Q: What does r²SCAN+rVV10 give for SrCp2 adsorbed on hydroxylated α-Al2O3(0001), with 15.3 bridging OH per nm² (coverage 0.73 per nm², intact)?
A: The q_ads (Bader, net) is 0.03 e and the adsorption-induced change in vacuum level, ΔE_vac is 1.57 eV.

Q: What does rev-vdW-DF2 give for C2H2* on O-precovered Ru(0001), 3.9 O nm⁻² (1.02 nm² cell)?
A: The total net Bader charge summed over the adsorbate atoms is -0.63 e, the adsorption-induced work function shift Δφ is -0.33 eV and the largest harmonic frequency of the adsorbed species is 3002 cm⁻¹.

Q: What does r²SCAN+rVV10 give for Si(OMe)4 adsorbed on α-cristobalite SiO2(101) with 4.9 single silanols per nm² (coverage 0.61 per nm², intact)?
A: The q_ads (Bader, net) is 0.05 e and the adsorption-induced change in vacuum level, ΔE_vac is -0.79 eV.

Task: estimate the rev-vdW-DF2 result for the CH3CO adsorbate on Cu(111).
Answer: total net Bader charge summed over the adsorbate atoms -0.29 e, adsorbate-induced work function change, one adsorbate per 0.9 nm² -0.45 eV and largest harmonic frequency of the adsorbed species 3023 cm⁻¹

Task: estimate the rev-vdW-DF2 result for chain-C6 adsorbed on Mo(110) (chain-C6: a chain of bare carbon atoms).
Answer: total net Bader charge summed over the adsorbate atoms -3.14 e, adsorbate-induced work function change, one adsorbate per 1.12 nm² 0.16 eV and largest harmonic frequency of the adsorbed species 1348 cm⁻¹

Q: What does rev-vdW-DF2 give for the Rh(CH2CHCH) adsorbate on Rh(111)?
A: The total net Bader charge summed over the adsorbate atoms is -0.08 e, the adsorbate-induced work function change, one adsorbate per 1.01 nm² is -0.83 eV and the largest harmonic frequency of the adsorbed species is 3083 cm⁻¹.

Task: estimate the r²SCAN+rVV10 result for ZnEt2 adsorbed on hydroxylated bixbyite Y2O3(111), with 3.1 bridging OH per nm² (coverage 0.52 per nm², intact).
Answer: q_ads (Bader, net) -0.15 e and adsorption-induced change in vacuum level, ΔE_vac 0.25 eV

Q: What does r²SCAN+rVV10 give for GeH4 adsorbed on the amorphous HfO2 surface carrying 6.7 OH per square nanometre (coverage 0.84 per nm², intact) (remark: one small patch, and a learned potential made the glass)?
A: The q_ads (Bader, net) is 0.01 e and the adsorption-induced change in vacuum level, ΔE_vac is -0.03 eV.

Q: What does rev-vdW-DF2 give for Si(CH3)2(OC(CF3)(CHC(CF3)(O)))/Ir(111)?
A: The total net Bader charge summed over the adsorbate atoms is -0.16 e, the adsorbate-induced work function change, one adsorbate per 1.61 nm² is -0.05 eV and the largest harmonic frequency of the adsorbed species is 3018 cm⁻¹.